First-principles data

Q: What does PET-MAD-S 1.6 (machine-learned potential) give for TaMoC<sub>2</sub> in P4/mmm?
A: The alloy formation enthalpy from the Fm-3m parent compounds TaC and MoC is -1.689 meV atom⁻¹.